monoclinic Ba4PdAg2 in C2/m by r2SCAN meta-GGA => 11 component of the elastic stiffness tensor in Voigt notation 36.6 GPa, 12 component of the elastic stiffness tensor in Voigt notation 15.8 GPa, 13 component of the elastic stiffness tensor in Voigt notation 13.9 GPa, 22 component of the elastic stiffness tensor in Voigt notation 35.3 GPa, 23 component of the elastic stiffness tensor in Voigt notation 14.5 GPa, 33 component of the elastic stiffness tensor in Voigt notation 18.1 GPa
cubic ZrNi4Ag in F-43m by r2SCAN meta-GGA => 11 component of the elastic stiffness tensor in Voigt notation 294 GPa, 12 component of the elastic stiffness tensor in Voigt notation 137 GPa, 44 component of the elastic stiffness tensor in Voigt notation 101 GPa
orthorhombic La5P4Te in Immm by r²SCAN+rVV10 => 44 component of the elastic stiffness tensor in Voigt notation 30.3 GPa, 55 component of the elastic stiffness tensor in Voigt notation 73.8 GPa, 66 component of the elastic stiffness tensor in Voigt notation 31.1 GPa
monoclinic CsYP4O12 in P21/c by r2SCAN meta-GGA => 46 component of the elastic stiffness tensor in Voigt notation -15.3 GPa
monoclinic Eu3Y(PO4)4 in Cm by r2SCAN meta-GGA => 46 component of the elastic stiffness tensor in Voigt notation 28.4 GPa
hexagonal LaZnSn in P63/mmc by r2SCAN meta-GGA => 11 component of the elastic stiffness tensor in Voigt notation 133 GPa, 12 component of the elastic stiffness tensor in Voigt notation 35.2 GPa, 13 component of the elastic stiffness tensor in Voigt notation 41.7 GPa, 33 component of the elastic stiffness tensor in Voigt notation 82.0 GPa, 44 component of the elastic stiffness tensor in Voigt notation 52.9 GPa
rhombohedral Bi2MgSnO6 in R3 by r2SCAN meta-GGA => 11 component of the elastic stiffness tensor in Voigt notation 195 GPa, 12 component of the elastic stiffness tensor in Voigt notation 101 GPa, 13 component of the elastic stiffness tensor in Voigt notation 34.5 GPa, 33 component of the elastic stiffness tensor in Voigt notation 140 GPa, 44 component of the elastic stiffness tensor in Voigt notation 41.4 GPa, 14 component of the elastic stiffness tensor in Voigt notation 20.7 GPa
triclinic Yb(IO3)3·2H2O in P-1 by r²SCAN+rVV10 => 45 component of the elastic stiffness tensor in Voigt notation -3.6 GPa, 46 component of the elastic stiffness tensor in Voigt notation -3.6 GPa, 56 component of the elastic stiffness tensor in Voigt notation 1.4 GPa
triclinic V2(PO4)3 in P-1 by r²SCAN+U => 44 component of the elastic stiffness tensor in Voigt notation 53.4 GPa, 55 component of the elastic stiffness tensor in Voigt notation 46.6 GPa, 66 component of the elastic stiffness tensor in Voigt notation 61.6 GPa, 14 component of the elastic stiffness tensor in Voigt notation -15.8 GPa, 15 component of the elastic stiffness tensor in Voigt notation 10.3 GPa, 16 component of the elastic stiffness tensor in Voigt notation 4.3 GPa
Zr3PdO in Cmcm by r2SCAN meta-GGA => 11 component of the elastic stiffness tensor in Voigt notation 273 GPa, 12 component of the elastic stiffness tensor in Voigt notation 116 GPa, 13 component of the elastic stiffness tensor in Voigt notation 108 GPa, 22 component of the elastic stiffness tensor in Voigt notation 242 GPa, 23 component of the elastic stiffness tensor in Voigt notation 108 GPa, 33 component of the elastic stiffness tensor in Voigt notation 262 GPa
monoclinic LaTa2O6 in C2/m by r2SCAN meta-GGA => 44 component of the elastic stiffness tensor in Voigt notation 61.3 GPa, 55 component of the elastic stiffness tensor in Voigt notation 68.7 GPa, 66 component of the elastic stiffness tensor in Voigt notation 45.1 GPa, 15 component of the elastic stiffness tensor in Voigt notation 31.8 GPa, 25 component of the elastic stiffness tensor in Voigt notation 19.3 GPa, 35 component of the elastic stiffness tensor in Voigt notation -5.5 GPa
rhombohedral Y3Fe2Ni7 in R-3m by r2SCAN meta-GGA => 11 component of the elastic stiffness tensor in Voigt notation 213 GPa, 12 component of the elastic stiffness tensor in Voigt notation 85.6 GPa, 13 component of the elastic stiffness tensor in Voigt notation 87.5 GPa, 33 component of the elastic stiffness tensor in Voigt notation 245 GPa, 44 component of the elastic stiffness tensor in Voigt notation 56.8 GPa, 14 component of the elastic stiffness tensor in Voigt notation 10.0 GPa